{"formula": "ordered Hf0.5Ti0.5O2", "sg": "P2/c", "case": "Ti-site Bi, 25% Bi doping", "xc": "DFT-r2SCAN", "net magnetic moment of the simulation cell (spin only) [Bohr magnetons]": 1, "largest atomic spin magnetic moment [Bohr magnetons]": 0.135}
{"formula": "Pt3CoSi4", "sg": "Cmc21", "xc": "DFT-PBEsol", "volume per atom [A^3/atom]": 14}